Crystal, Symmetry, Theory, Mixing enthalpy with respect to Cmcm AgTaS3 and Cmcm AgTaSe3 [meV/atom]
orthorhombic AgTaSe2S, Cmc21, DFT-r2SCAN, 8.745